Computed values

| compound | space group | case | functional | remark | result |
|---|---|---|---|---|---|
| MnFeCo₄Ni₂ | P3m1 | ε_biax = +2% in the (0001) plane, all other strains zero | LDA | - | net magnetization 1.02 μ_B/atom |
| MgCd₂Zn₃O₆ | Cm | - | HSE06@PBE | - | calculated minimum direct energy gap 2.106 eV |
| Zn₂AsI | R3m | - | r2SCAN+D3(BJ) | - | directional harmonic mean hole mass ⟨1/m_h*⟩⁻¹ 0.182 mₑ |
| alpha-B | R-3m | - | PBEsol | without LO-TO splitting | maximum zone-center phonon frequency (no LO-TO splitting) 1185 cm^-1 |
| BaPd₂CSe | P4mm | ε_biax = +2% in the (100) plane, all other strains zero | SCAN | - | calculated band gap E_g 0.00 eV |
| SrZnTe₂ | P3m1 | P = 0.5 GPa | LDA | - | average electron effective mass 0.09 mₑ |
| CaSnPbCl₆ | P312 | (0001) plane strained biaxially by +1.2% | PET-OMat-S (machine-learned potential) | - | elastic strain energy 0.938 meV atom⁻¹; half-trace of the in-plane stress tensor (compression negative) 0.389 GPa |
| Fe₂CoPd | P4/mmm | - | PBE | - | DOS within ~0.2 eV of E_F 0.724 states/eV per atom; Fermi-surface average of v_F 3.235 10⁵ m/s; spin polarization ratio near the Fermi energy -58.68 %; maximum atom-resolved spin moment 2.874 μ_B |